Calculated properties

With r²SCANh, we obtain for Ag16MgZn7Si8Se32 (I-4) a magnetic moment per atom of 0.00 μB/atom.

With r²SCAN, we obtain for orthorhombic Sc-Zr-Co compound ScZr2Co (Pnma, orthorhombic) a magnetic moment per atom of 0.00 μB/atom.

Calculations on TiSiO3 (C2/m) with r²SCAN+U+rVV10 (remark: the magnetic order is undecided) yield a magnetic moment per atom of 0.00 μB/atom.

Calculations on trigonal Li-Ag-Sn compound Li17Ag3Sn6 (P31m, trigonal) with r²SCAN+rVV10 yield a magnetic moment per atom of 0.00 μB/atom.

Calculations on monoclinic Na2ZnGeO4 (Pc, monoclinic) with r²SCAN+rVV10 yield a magnetic moment per atom of 0.00 μB/atom.

Calculations on white tin (elemental tin) with r²SCAN+rVV10 yield a magnetic moment per atom of 0.00 μB/atom.

Calculations on ThCoBC (P4/nmm) with r²SCAN yield a magnetic moment per atom of 0.00 μB/atom.

Calculations on orthorhombic Sr-Ag-Al compound Sr3Ag4Al4 (Immm, orthorhombic) with r²SCAN yield a magnetic moment per atom of 0.00 μB/atom.

With r²SCAN, we obtain for orthorhombic bismuth titanium oxide (Bi2TiO5) (Pnma, orthorhombic) a magnetic moment per atom of 0.00 μB/atom.

Calculations on Ho3Zr2Sb3 (P63/mcm) with r²SCAN+rVV10 (remark: 4f moments left out) yield a magnetic moment per atom of 0.00 μB/atom.

With r²SCAN+rVV10, we obtain for Sc5PS4 (Immm) a magnetic moment per atom of 0.00 μB/atom.

Calculations on tetragonal lithium hafnium germanide (LiHfGe) (P4/nmm, tetragonal) with r²SCAN yield a magnetic moment per atom of 0.00 μB/atom.